monoclinic GaScO₃ [C2/m, no. 12], (001) face, 11.7 Å film by r²SCAN → electron affinity (EA) 3.92 eV
hexagonal MgCdZnTe₃ [P6₃mc, no. 186], (101̄0) face, 11.6 Å film by revPBE → electron affinity (EA) 3.52 eV